{"formula": "rhombohedral C18H48GeSi3Sn", "sg": "R3, #146", "xc": "r²SCAN+rVV10", "Bader volume averaged over Sn sites [Å3]": 20.7, "Bader volume averaged over Ge sites [Å3]": 27.2, "Bader volume averaged over Si sites [Å3]": 7.8, "Bader volume averaged over C sites [Å3]": 12.1, "Bader volume averaged over H sites [Å3]": 7.4}